Calculated properties

## corundum (aluminum(III) oxide), Si–Ge complex (Si$_\text{Al}$–Ge$_\text{Al}$), charge -1, spin 1/2, about C3 symmetry, nucleus: O with 4 Al at 1.87 to 1.99 Å, 2.81 Å from the atom with the most spin, mean of 3 alike
DD-PBE0 on HSE06 geometries results
remark: this charge is never the stable one
isotropic hyperfine parameter a for ¹⁷O: -54.5 MHz
¹⁷O anisotropic HFCC A$_{aniso}$ (A∥ = A$_{iso}$ + 2A_aniso): -5.81 MHz
oxygen-17 quadrupole coupling constant (QCC): 2.47 MHz
integrated spin magnetization in the atom's Voronoi volume: 0.052 electrons

## TaC (Fm-3m), Ir migration by the vacancy mechanism, on C's site, paired with a vacancy of C, rich limits set by the pure elements or spontaneous vacancies, ignoring other compounds
PBEsol on r²SCAN geometries results
remark: the same calculation in r2SCAN missed its lab check; diffusion in real samples may be far faster
E$_a$ for diffusion, equilibrium c$_v$, Ta-rich: 2.81 eV
E$_a$ for diffusion, equilibrium c$_v$, C-rich: 3.24 eV

## wz-AlN:Zn,Si with 16.7% Zn and 16.7% Si as percentages of all cation sites, (0001) epitaxial film, biaxial strain of +3%, alloy modelled by one Al$_{32}$Zn$_8$Si$_8$N$_{48}$ SQS, spatially uniform P reversal passing through hexagonal BN-like layers
HSE06 on r²SCAN+rVV10 geometries results
calculated band gap (at the transition state): 3.69 eV

## Rh(acac)(CO)2 adsorbed on Rh(211) precovered with 1.7 acac per nm², 1.78 nm² cell, acac: acetylacetonate
r²SCAN+rVV10//rev-vdW-DF2 results
remark: the same calculation in rev-vdW-DF2 missed its lab check on clean surfaces; an adsorbed state may be short-lived; the slab's lower magnetic state isn't used; it binds differently on the clean surface
adsorption energy difference from the bare surface (positive if weaker): 1.15 eV

## β-trisilicon tetranitride (P6$_3$/m, #176), O–Hf complex (O$_\text{N}$–Hf$_\text{Si}$), charge 0, spin 1/2, on the N site with 3 Si at a mean 1.73 Å, about Cs symmetry, nucleus: Si with 4 N at 1.68 to 1.76 Å, 2.95 Å from the atom with the most spin, mean of 2 alike
r²SCAN on HSE06 geometries results
remark: this charge is never the stable one; the isotropic part lacks core polarization
Fermi-contact hyperfine coupling a for silicon-29: -4.98 MHz
A$_{dip}$(²⁹Si) (A∥ = A$_{iso}$ + 2A_dip): -3.70 MHz

## bare rutile TiO2(110), ordered monolayer of the thiol C12H23F3S (R-SH → RS* + H*, R = 12,12,12-trifluorododecyl, H* on a surface anion), 3.92 molecules per nm², 3 per cell
optB88-vdW on rev-vdW-DF2 geometries results
remark: not checked against measurements; sensitive to the slab's thickness; not every molecule is bonded to the surface; protons moved, so the layer isn't quite the equation's product
ΔE$_{rxn}$ per molecule (vs uncoated surface + gas, negative if favourable): -2.11 eV

## amorphous GaZnO_x (Ga/Zn = 2/1), 12 non-hydroxyl O atoms (those within 4 Å of the defect) at interstitial H (charge -1; as a hydroxyl; nearest metals Zn at 2.3 Å, Ga at 2.4 Å, Zn at 2.9 Å, Ga at 2.9 Å and Ga at 3.1 Å)
DFT (r2SCAN) results
remark: not checked against measurements; a learned potential made the glass; metals trap two of the electrons; includes a lasting rearrangement of the glass; without the cell's charged background, about 0.2 eV higher per unit of positive charge
mean initial-state ΔE$_B$(O 1s) relative to the same atoms with no defect: -0.37 eV

## wurtzite ZnO (P63mc), Pd on Zn's site, charge +1, spin 3/2, about C3v symmetry, nucleus: Zn with 4 O at 1.95 to 2.02 Å, 3.24 Å from the atom with the most spin, mean of 3 alike
PBEsol on HSE06 geometries results
⁶⁷Zn electric quadrupole coupling e²qQ/h: 12.2 MHz
integrated spin magnetization in the atom's Voronoi volume: 0.009 electrons

## Ga$_2$O$_3$ with an amorphous structure, O atom (bonded to 3 Ga; 3.85 Å from the defect) at interstitial H (charge +1; as a hydroxyl; nearest metals Ga at 2.5 Å, Ga at 2.5 Å, Ga at 2.7 Å, Ga at 2.9 Å and Ga at 3.1 Å)
DFT (r2SCAN) results
remark: not checked against measurements; a learned potential made the glass; without the cell's charged background, about 0.2 eV higher per unit of positive charge; with the core hole its sign may differ
O 1s binding energy shift in the initial-state approximation, relative to the O mean in the pristine film: 0.44 eV
initial-state O 1s core-level binding energy shift relative to the same atom in the defect-free structure: 0.20 eV

## HF attack on an In(OH)$_2$(H$_2$O)-PH$_2$ cluster representing InP with In–P bond rupture in aqueous medium, 1 further explicit water, [etchant] = 1 M, path with the metal binding the incoming group first
ωB97M-V/C-PCM//B3LYP-D4 results
remark: this method missed its lab check; the metal has fewer neighbors than in many solids, so may react far more easily than its film; the metal may hold too few waters; ωB97M-V's barriers on metals are below measured ones
Gibbs free energy barrier at 25 °C (largest rise from the reactants or any preceding minimum, including off-path minima): 100.5 kJ mol⁻¹
log10(k$_{Eyring}$/s⁻¹) per bond at 25 °C with 1 mol/L etchant: -4.8

## t-hafnium(IV) oxide, Ag-on-Hf substitution (Ag$_\text{Hf}$)
DD-RSH-CAM results
remark: a further charge may be stable
highest thermodynamically stable charge state: 1 e
lowest value of q among the stable charge states: -4 e

## CHCO/Ir(100)
rev-vdW-DF2 results
net Bader charge of the adsorbate: -0.40 e
adsorption-induced work function change at a coverage of one adsorbate per 1.19 nm²: 0.14 eV
ω$_{max}$ of the adsorbate (harmonic): 2979 cm⁻¹

## amorphous InGaO_x (In/Ga = 1/2), O atom (bonded to 4 In; 3.45 Å from the defect) at an O vacancy holding one H (charge +1; as H on metal; the missing O was bonded to 2 In and 1 Ga; nearest metals Ga at 1.7 Å, In at 2.1 Å, In at 2.3 Å, Ga at 3.4 Å and Ga at 3.5 Å)
HSE06 on r²SCAN geometries results
remark: such values missed their lab check; a learned potential made the glass
¹⁷O quadrupole coupling constant (C_Q): 5.13 MHz

## amorphous In-Zn oxide (In:Zn = 1:2), Zn atom (neighbours O at 1.91, 1.99, 2.00 and 2.10 Å; nearest metal Zn at 2.84 Å), defect-free, quenched sample 4
r²SCAN ΔSCF results
remark: not checked against measurements; a learned potential made the glass
ΔBE(Zn 2p) relative to the Zn mean in the defect-free film: 0.07 eV

## baddeleyite (zirconium(IV) oxide), vacancy–Cl complex (v$_\text{O}$–Cl$_\text{O}$), +2 charge state, spin-1/2, at O sites with 3 and 3 Zr neighbors at average distances of 2.09 and 2.09 Å respectively, near-C1 symmetry
DD-PBE0 on HSE06 geometries results
net spin magnetization summed over all Cl sites: 0.08 electrons
net spin magnetization summed over all O sites: 0.27 electrons
net spin magnetization summed over all Zr sites: 0.65 electrons

## Si_2Ge≡Ge• dangling bond with added O, near the SiO$_2$/relaxed Si$_{0.5}$Ge$_{0.5}$(001) interface, depth in Si$_{0.5}$Ge$_{0.5}$ = 0.9 Å, relative to interface 1
TASK results
remark: one site in one model; one charge is only metastable; a lower structure may be missing; the passivant also bonds to other atoms; its rebonding leaves an atom further out short of a bond; the same calculation in HSE06 missed its lab check
E(+1/0) − E$_V$, with E$_V$ of Si$_{0.5}$Ge$_{0.5}$: -0.24 eV

## (111)-oriented germanium in which every top surface atom carries one H atom, etch step (*Ge)GeBr3 → *GeBr + GeBr2(g) (GeBr2 leaving), periodic slab with a lateral area of 1.25 nm²
r²SCAN+rVV10 results
remark: its k-points omit Γ, so the gap may be too wide
E$_{HOMO}$ − E$_{vac}$ of the slab before reaction: -5.28 eV
lowest unoccupied level of the slab relative to the vacuum level before reaction: -3.79 eV
highest occupied energy level of the slab relative to vacuum after the reaction step and removal of any gaseous product: -4.98 eV

## the aqueous cleavage of the Si-Ge bond of Si(OH)3-Ge(GeH3)3 (a cluster model of SiGe) by OH⁻, 3 further explicit waters, etchant at 1 mol/L, associative path
B3LYP-D4/C-PCM results
remark: this method missed its lab check; ωB97M-V's barriers for Ge and SiGe are far above those from measured etch rates
ΔG at 25 °C from the lower to the upper of the two points defining the ωB97M-V barrier: 66.6 kJ mol⁻¹

## adatom of silicon on the Si-terminated (101) facet of the C11b phase of WSi$_2$, most stable bulk-truncated termination
r²SCAN + transition-state theory with r²SCAN vibrations results
remark: this method missed its lab check on pure metals' adatoms; this ideal face wouldn't be stable in equilibrium
log10 of the single-defect diffusivity in the [010] direction in cm² s⁻¹ at 300 °C: -6.8

## Mo(110)/m-HfO$_2$(010)/Mo(110) MIM structure with 5.6 added oxygen atoms per nm², O atom (bonded to 1 Mo at 2.01 Å and 2 Hf at 2.03 to 2.05 Å; 2.9 Å from the defect's centre; 1.9 Å into the monoclinic HfO2(010) from the electrode's outer plane) at N on O's site (1.7 Å into the monoclinic HfO2(010) from the electrode's outer plane) in a stack
LAK ΔSCF on r²SCAN geometries results
remark: atoms' shifts narrowly missed their lab check; one small model of the interface; the shift's zero is unsure by a few tenths of an eV
O 1s XPS chemical shift relative to the average binding energy 3–5.5 Å from the metal electrode in defect-free monoclinic HfO$_2$(010): -1.18 eV

## the reaction TiBr4* → TiBr3* + Br* on Si-terminated C54-TiSi2(111) precovered with 5.9 I per nm², 1.36 nm² cell
harmonic transition-state theory on r²SCAN+rVV10//rev-vdW-DF2 results
remark: the same calculation in rev-vdW-DF2 missed its lab check on clean surfaces' barriers; the layer has a lower arrangement that the search missed; the layer rearranges into a higher form than its reference, and a lower one may exist; any barrier to entering the layer is left out; only an estimate, as no saddle converged; may be too fast, as any rise to the separated fragments isn't counted
log10 of the unblocked reaction probability per gas-surface encounter at 300 °C (no blocking by the layer): -3.2

## free-standing Hf$_{0.5}$Zr$_{0.5}$O$_2$ slab (parent phase: tetragonal P42/nmc, orientation: (100), cation layers: 8), indexed on a 3.6 × 3.6 × 5.2 Å cell, Hf and Zr in alternate planes, with 1 × (3 O replaced by 2 N) on each face per 37 Å² cell
r²SCAN+rVV10 results
remark: not checked against measurements; it may have no barrier to the lower form; only metastable
mean d(N–cation) of interior N with 4 cation neighbours: 2.16 Å
average Bader charge of N coordinated by 4 cations in the film interior: -1.70 e

## reaction of TaH$_2$Cl$_3$ with H$_2$ to form TaH$_3$Cl$_2$ and HCl in the gas phase
ωB97X-D3(BJ) results
length of the reacting Ta–Cl bond in the first reactant: 2.28 Å
Mayer bond order of the first reactant's reacting tantalum–chlorine bond: 1.21
Ta Hirshfeld charge (first reactant): 0.57 e
second-reactant H-H bond length for the bond that reacts: 0.76 Å
second-reactant H–H Mayer bond order for the bond that reacts: 1.00

## bilayer of α-In2Se3-type In2Te3 (fourfold side down) on α-In2Se3-type In2Te3 (fourfold side up) in AcBbA BaAcB stacking, stacking listed bottom to top, anions in uppercase
DFT (LDA) results
remark: not checked against measurements
van der Waals gap (distance between facing atomic planes): 3.164 Å
rigid-layer shear (C) mode frequency: 10.8 cm⁻¹
interlayer breathing mode frequency in the rigid-layer approximation: 20.2 cm⁻¹

## amorphous GaZnO_x (Ga/Zn = 1/2), O atom (bonded to 2 Ga and 1 Zn; 3.75 Å from the defect) at interstitial H (charge +1; as a hydroxyl; nearest metals Ga at 2.5 Å, Zn at 2.5 Å, Zn at 2.8 Å, Ga at 3.0 Å and Zn at 3.3 Å)
DFT (r2SCAN) results
remark: such values missed their lab check; a learned potential made the glass; includes a lasting rearrangement of the glass
¹⁷O quadrupole coupling constant (C_Q): 5.65 MHz
quadrupolar asymmetry: 0.28

## [Sn(C$_2$H$_8$N$_2$)(C$_2$H$_9$N$_2$)(OH)]²⁺ in aqueous solution, seesaw, singlet, ligand bound by 3 amine N, protonated at amine N; ligand, in any protonation state: ethylenediamine
ωB97M-V/SMD//B3LYP-D4 with 12 explicit outer waters results
total IAO charge on the outer water molecules: 0.12 e

## bare Ag(111), ordered monolayer of the sulfonic acid C8H18O3S (R-SO3H → RSO3* + ½ H2, R = octyl), 3.97 molecules per nm², 2 per cell
rev-vdW-DF2 results
remark: this kind of calculation missed its lab check; such changes were mostly too negative
work function shift ΔΦ on coating: -1.04 eV

## stibnite diantimony trisulfide, P-on-S substitution (P$_\text{S}$), Wyckoff position 4c, coordinated by 3 Sb at an average distance of 2.72 Å, most favourable growth conditions, Δμ_P = 0 eV and Δμ_S = -0.53 eV relative to the elemental phases
r²SCAN+rVV10 with HSE06 band edges results
remark: not checked against measurements
defect formation energy at the valence band maximum (q = +4): -1.60 eV
defect formation energy at the valence band maximum (q = +3): -0.79 eV
defect formation energy at the valence band maximum (q = +2): 0.49 eV
defect formation energy at the valence band maximum (q = +1): 0.51 eV
defect formation energy at the valence band maximum (q = 0): 1.54 eV
defect formation energy at the valence band maximum (q = -1): 1.60 eV

## InAlP$_2$ in the P-4m2 structure with 3.12% substitution of Al by Si (3.4×10²⁰ cm⁻³), ordered alloy, neutral dopants in a periodic supercell, undoped r2SCAN lattice parameters, without SOC
TASK on r²SCAN geometries results
remark: the same calculation in HSE06 missed its lab check
Drude effective mass of the dopant-free host with as many conduction electrons, modelled with rigid bands: 0.504 m0
unscreened Drude plasma frequency of the pure host with equivalent rigid-band electron doping: 0.965 eV

## gaseous CoCp(thf), name: (cyclopentadienyl)(tetrahydrofuran)cobalt
ωB97M-V//ωB97X-D3(BJ) results
ground state multiplicity M: 3

## gallium mononitride, Fe–Be complex (Fe$_\text{Ga}$–Be$_\text{Ga}$), charge -1, spin 5/2, about C1 symmetry, nucleus: Ga with 4 N at 1.93 to 1.97 Å, 3.12 Å from the atom with the most spin, mean of 2 alike
DD-PBE0 on HSE06 geometries results
⁶⁹Ga quadrupolar coupling constant C$_Q$: -8.29 MHz
integrated spin magnetization in the atom's Voronoi volume: 0.012 electrons

## the gas-phase dissociative electron attachment e⁻ + SnMe3(O2CH) → SnMe2(O2CH) + CH3⁻
CCSD(T)//ωB97X-D3(BJ) results
remark: not checked against measurements
thermochemical threshold at 0 K: 2.97 eV